Computed values

Q: What does optB88-vdW give for sulfur replacing arsenic (S<sub>As</sub>) (next to 3 Ga and 1 In) in orthorhombic InGaAs<sub>2</sub> (indium gallium arsenide) in Pmm2, #25 (site fraction 1/12)?
A: The theoretical electronic gap between occupied and empty levels is 0.000 eV.

Task: estimate the HSE06 result for phosphorus replacing oxygen (P<sub>O</sub>) in cubic AlNbO<sub>4</sub> (aluminum orthoniobate) in F-43m, #216 (site fraction 1/16).
Answer: theoretical electronic gap between occupied and empty levels 2.335 eV and total spin magnetic moment of the cell 1 μ_B

Q: What does GGA-PBEsol give for tellurium replacing phosphorus (Te<sub>P</sub>) (site 4 of 4) in trigonal Ga<sub>6</sub>P<sub>4</sub>AsSb in P3m1, #156 (site fraction 1/16)?
A: The theoretical electronic gap between occupied and empty levels is 0.000 eV.

Q: What does HSE06 give for S substituting for Sb (site 3 of 4) in In5Ga2Sb7 in I-4m2 (1 in 14)?
A: The theoretical electronic gap between occupied and empty levels is 0.000 eV.

Task: estimate the HSE06+D3(BJ) result for tin replacing antimony (Sn<sub>Sb</sub>) in triclinic Bi<sub>2</sub>Sb<sub>2</sub>STe<sub>5</sub> in P-1, #2 (site fraction 1/6).
Answer: theoretical electronic gap between occupied and empty levels 0.000 eV

Q: What does r2SCAN+D3(BJ) give for tantalum replacing copper (Ta<sub>Cu</sub>) (site 2 of 2) in tetragonal Cu<sub>2</sub>ZnGeTe<sub>4</sub> in I-4, #82 (site fraction 1/8) (remark: doubtful: the cell isn't fully relaxed)?
A: The theoretical electronic gap between occupied and empty levels is 0.000 eV.

Task: estimate the r2SCAN+rVV10 result for Sc substituting for Ti in TiSn3S5Se3 in Pm (1 in 4).
Answer: theoretical electronic gap between occupied and empty levels 0.000 eV

Task: estimate the PBEsol+D3 result for a neutral Ga vacancy (site 3 of 3) in In3Ga3SeTe5 in Cm (36-atom cell).
Answer: theoretical electronic gap between occupied and empty levels 0.000 eV